Computed values

With PBE+U, we obtain for FeCoMn4O8 in F-43m a volume of 11.3 A^3/atom.